Computed values

Cr2O3(010) surface (space group Immm), 7.7 Å film; TPSS (remark: not the ground state); net spin moment: 1.20 μ_B/atom
HfZrSeTe3 (space group P1); rVV10; N(E) within ~0.4 eV of EF: 0.260 states/eV per atom